Simulation summary

Task: estimate the r2SCAN result for monoclinic ordered Sc2Se0.5S2.5 [C2/m].
Answer: energy above hull (E_hull) 95 meV atom⁻¹, cohesive energy 5.41 eV/atom and crystallographic density D_x 3.14 g cm⁻³

Task: estimate the r2SCAN with HSE06 band edges result for As on the Ga site (As_Ga) in orthorhombic Ga2Al2As2O9 [Pbam] (at the chemical potential limit most favorable to the defect) (remark: further charges may be stable).
Answer: ΔE_f(q = +2) with the Fermi energy at the VBM -2.73 eV, ΔE_f(q = +1) with the Fermi energy at the VBM -0.52 eV, ΔE_f(q = 0) with the Fermi energy at the VBM 1.16 eV, ΔE_f(q = -1) with the Fermi energy at the VBM 5.25 eV, ΔE_f(q = -2) with the Fermi energy at the VBM 9.58 eV and ΔE_f(q = -3) with the Fermi energy at the VBM 13.94 eV